{"compound": "Li₄GeS₃O", "space_group": "Cmc2₁, #36", "system": "Al-for-Ge substitution (AlGe), 1 in 4", "method": "PBE", "remark": "doubtful", "net spin moment of the cell [μB]": 0.166, "largest spin moment on one atom [μB]": 0.019}
{"compound": "Cu₂GaAlO₄", "space_group": "P3̄m1, #164", "system": "Cd-for-Cu substitution (CdCu), under -3% of biaxial strain in the (0001) plane, 1 in 8", "method": "optB88-vdW", "remark": "doubtful: the moment doesn't fit the electron count, so bands are partly filled on this k-mesh", "net spin moment of the cell [μB]": 0.675, "largest spin moment on one atom [μB]": 0.177}
{"compound": "SnSi₅C₆", "space_group": "P3m1, #156", "system": "neutral Si monovacancy (VSi) (site 3 of 5), 36-atom cell", "method": "LDA", "remark": "doubtful: the moment doesn't fit the electron count, so bands are partly filled on this k-mesh", "net spin moment of the cell [μB]": 1.2, "largest spin moment on one atom [μB]": 0.471}
{"compound": "Bi₂FeAlO₆", "space_group": "R3, #146", "system": "Ge-for-Al substitution (GeAl), 1 in 4", "method": "PBEsol", "net spin moment of the cell [μB]": 19, "largest spin moment on one atom [μB]": 3.889}
{"compound": "Ge3Si3N8", "space_group": "Pm", "system": "neutral Ge vacancy (site 1 of 3), 28-atom cell", "method": "LDA", "remark": "doubtful: the moment doesn't fit the electron count, so bands are partly filled on this k-mesh", "net spin moment of the cell [μB]": 3.758, "largest spin moment on one atom [μB]": 0.340}
{"compound": "titanium dioxide", "space_group": "I4/mmm, #139", "system": "In-for-Ti substitution (InTi), 25% In", "method": "LDA", "remark": "doubtful: the moment doesn't fit the electron count, so bands are partly filled on this k-mesh", "net spin moment of the cell [μB]": 0.866, "largest spin moment on one atom [μB]": 0.152}
{"compound": "sodium chromite", "space_group": "C2/m, #12", "system": "neutral Cr antisite on the Na site (CrNa), 32-atom cell", "method": "LDA", "remark": "doubtful: the moment doesn't fit the electron count, so bands are partly filled on this k-mesh", "net spin moment of the cell [μB]": 4.773, "largest spin moment on one atom [μB]": 4.457}
{"compound": "ZnSiO3", "space_group": "Imm2", "system": "N substituting for O (site 4 of 4), 1 in 18", "method": "PBEsol", "net spin moment of the cell [μB]": 1}
{"compound": "Cd3SSe2", "space_group": "Cm", "system": "neutral Cd vacancy (site 1 of 6), 36-atom cell", "method": "PBEsol", "remark": "doubtful", "net spin moment of the cell [μB]": 0.494, "largest spin moment on one atom [μB]": 0.074}
{"compound": "Mg2BeZn2S5", "space_group": "R3m", "system": "Cl substituting for S (next to 1 Be and 3 Zn), 1 in 20", "method": "LDA", "remark": "doubtful", "net spin moment of the cell [μB]": 0.000, "largest spin moment on one atom [μB]": 0.000}
{"compound": "zinc germanium phosphide", "space_group": "P4̄m2, #115", "system": "neutral Zn monovacancy (VZn), 32-atom cell", "method": "r2SCAN", "remark": "doubtful: the moment doesn't fit the electron count, so bands are partly filled on this k-mesh", "net spin moment of the cell [μB]": 0.883, "largest spin moment on one atom [μB]": 0.091}
{"compound": "barium hexafluoroplumbate", "space_group": "R3̄m, #166", "system": "neutral interstitial F (Fᵢ), under +1.6% of biaxial strain in the (0001) plane, 24-atom cell", "method": "PBEsol", "net spin moment of the cell [μB]": 1, "largest spin moment on one atom [μB]": 0.361}
{"compound": "Mg₂ZnO₃", "space_group": "P6̄m2, #187", "system": "Cu-for-Zn substitution (CuZn), 1 in 6", "method": "r2SCAN", "net spin moment of the cell [μB]": 1.001, "largest spin moment on one atom [μB]": 0.637}
{"compound": "In₂B₃N₅", "space_group": "Imm2, #44", "system": "C-for-N substitution (CN) (site 1 of 3), 10% C", "method": "mBJ", "net spin moment of the cell [μB]": 1.001, "largest spin moment on one atom [μB]": 0.197}
{"compound": "K2Se", "space_group": "I4/mmm", "system": "Bi substituting for Se, under +1.5% of biaxial strain in the (001) plane, 1 in 8", "method": "PBEsol", "net spin moment of the cell [μB]": 1, "largest spin moment on one atom [μB]": 0.337}
{"compound": "WMoSe₄", "space_group": "Pmmn, #59", "system": "neutral Se antisite on the Mo site (SeMo), 24-atom cell", "method": "LDA", "remark": "doubtful: the moment doesn't fit the electron count, so bands are partly filled on this k-mesh", "net spin moment of the cell [μB]": 0.592, "largest spin moment on one atom [μB]": 0.164}
{"compound": "Mo₄S₅Se₃", "space_group": "P3m1, #156", "system": "neutral Mo monovacancy (VMo) (site 2 of 4), 36-atom cell", "method": "LDA", "remark": "doubtful", "net spin moment of the cell [μB]": 0.224, "largest spin moment on one atom [μB]": 0.037}
{"compound": "zircon-type hafnium silicate", "system": "As-for-O substitution (AsO), 1 in 24", "method": "r2SCAN", "net spin moment of the cell [μB]": 1, "largest spin moment on one atom [μB]": 0.249}
{"compound": "HfTi3O8", "space_group": "Cm", "system": "Sb substituting for Ti (site 3 of 3), 16.7% Sb", "method": "PBEsol", "remark": "doubtful: the moment doesn't fit the electron count, so bands are partly filled on this k-mesh", "net spin moment of the cell [μB]": 0.818, "largest spin moment on one atom [μB]": 0.188}
{"compound": "HfSSe", "space_group": "P3m1, #156", "system": "Br-for-S substitution (BrS), 1 in 9", "method": "RPBE", "remark": "doubtful", "net spin moment of the cell [μB]": 0.409, "largest spin moment on one atom [μB]": 0.052}
{"compound": "Fe3Al2Si3", "space_group": "P-1", "system": "As substituting for Si (11-fold site), 1 in 12", "method": "PBEsol", "net spin moment of the cell [μB]": 0.998, "largest spin moment on one atom [μB]": 0.233}
{"compound": "LaBi₂FeO₆", "space_group": "R3, #146", "system": "Mg-for-Bi substitution (MgBi) (6-fold site), 1 in 8", "method": "LDA", "net spin moment of the cell [μB]": 19, "largest spin moment on one atom [μB]": 4.060}
{"compound": "HgZnS2", "space_group": "P63mc", "system": "Au substituting for Hg, 1 in 8", "method": "r2SCANh", "remark": "doubtful", "net spin moment of the cell [μB]": 0.000, "largest spin moment on one atom [μB]": 0.000}
{"compound": "Mg₃ZnO₄", "space_group": "C2/m, #12", "system": "Cu-for-Zn substitution (CuZn), 1 in 4", "method": "r2SCAN", "net spin moment of the cell [μB]": 1, "largest spin moment on one atom [μB]": 0.666}
{"compound": "SnGe₂Si₃N₈", "space_group": "Pm, #6", "system": "C-for-N substitution (CN) (site 2 of 8), 4.17% C", "method": "PBEsol", "net spin moment of the cell [μB]": 1, "largest spin moment on one atom [μB]": 0.358}
{"compound": "CrGaO₃", "space_group": "R3c, #161", "system": "neutral O monovacancy (VO), 40-atom cell", "method": "r2SCAN", "net spin moment of the cell [μB]": 24, "largest spin moment on one atom [μB]": 2.989}
{"compound": "LiAg3O2", "space_group": "Ibam", "system": "neutral Ag vacancy (8-fold site), 24-atom cell", "method": "PBE", "remark": "doubtful", "net spin moment of the cell [μB]": 0.262, "largest spin moment on one atom [μB]": 0.035}
{"compound": "potassium molybdate", "space_group": "P1̄, #2", "system": "Ba-for-K substitution (BaK) (site 2 of 2), 1 in 8", "method": "r2SCAN+rVV10", "net spin moment of the cell [μB]": 1, "largest spin moment on one atom [μB]": 0.635}
{"compound": "Pb₂SnO₃", "space_group": "P2₁/m, #11", "system": "neutral Cu in an interstitial position (Cuᵢ), 24-atom cell", "method": "rev-vdW-DF2", "remark": "doubtful", "net spin moment of the cell [μB]": 0.062, "largest spin moment on one atom [μB]": 0.002}
{"compound": "GeSi5", "space_group": "P-3m1", "system": "neutral Cu interstitial, 48-atom cell", "method": "PBE+D2", "remark": "doubtful: the moment doesn't fit the electron count, so bands are partly filled on this k-mesh", "net spin moment of the cell [μB]": 0.556, "largest spin moment on one atom [μB]": 0.045}
{"compound": "disilicon dinitride oxide", "space_group": "Cmc2₁, #36", "system": "Al-for-Si substitution (AlSi), 1 in 12", "method": "PBE", "remark": "doubtful", "net spin moment of the cell [μB]": 0.169, "largest spin moment on one atom [μB]": 0.026}
{"compound": "zircon-type scandium phosphate", "system": "Si-for-P substitution (SiP), 1 in 6", "method": "r2SCAN", "net spin moment of the cell [μB]": 0.993, "largest spin moment on one atom [μB]": 0.155}